formula	space group	system	theory	remark	result
WReSe4	-	sheet	DFT-LDA	-	N(E) within ~0.2 eV of E_F 0.338 states/eV per atom
rock salt TiN	Fm-3m	+1.5% strain applied along the [111] axis	DFT-LDA	-	N(E) within ~0.2 eV of E_F 0.401 states/eV per atom; average Fermi velocity 7.280 10⁵ m/s; strain energy 2.805 meV atom⁻¹; σ (uniaxial, tension positive) 6.720 GPa
Ti4CrC5	R-3m	-0.5% (0001) biaxial strain	LAK	-	N(E) within ~0.2 eV of E_F 0.241 states/eV per atom; spin polarization around the Fermi energy 49.52 %; max. atomic spin moment m_s 2.074 μB
PdCuSn8	C222	-	GGA-PBE	-	N(E) within ~0.2 eV of E_F 0.423 states/eV per atom
In2Te3	-	two-dimensional (2D) nanosheet, -2% in-plane biaxial strain	GGA-PBE	-	N(E) within ~0.2 eV of E_F 0.387 states/eV per atom
Ni3Ag3Sn2	P-4m2	-1% (110) biaxial strain	DFT-LDA	-	N(E) within ~0.2 eV of E_F 0.484 states/eV per atom; strain energy 0.860 meV atom⁻¹; avg. in-plane stress (+ = tension) -0.755 GPa
ordered PdNiSi0.5Ge1.5	Pm	+3.6% (001) biaxial strain	GGA-PBEsol	-	N(E) within ~0.2 eV of E_F 0.298 states/eV per atom; strain energy 19.00 meV atom⁻¹; avg. in-plane stress (+ = tension) 5.482 GPa
Ti2VPtGe4	Pm	at 4 gigapascals	GGA-PBEsol	-	N(E) within ~0.2 eV of E_F 0.549 states/eV per atom
VCo2Ge	Fm-3m	at 8 gigapascals	GGA-PBEsol	-	N(E) within ~0.2 eV of E_F 1.248 states/eV per atom; average Fermi velocity 1.663 10⁵ m/s; spin polarization around the Fermi energy 10.68 %; max. atomic spin moment m_s 0.921 μB
SrAgMnAs2	I-4m2	-	LAK	-	N(E) within ~0.2 eV of E_F 0.258 states/eV per atom; spin polarization around the Fermi energy 75.78 %; max. atomic spin moment m_s 4.096 μB
Ta2IrCo5	Amm2	-3.6% (010) biaxial strain	GGA-PBEsol	-	N(E) within ~0.2 eV of E_F 0.961 states/eV per atom; strain energy 52.64 meV atom⁻¹; avg. in-plane stress (+ = tension) -18.45 GPa
Ni2Cu3	I4/mmm	+3% strain along the [110] axis, no transverse cell relaxation	r²SCAN	doubtful	N(E) within ~0.2 eV of E_F 0.745 states/eV per atom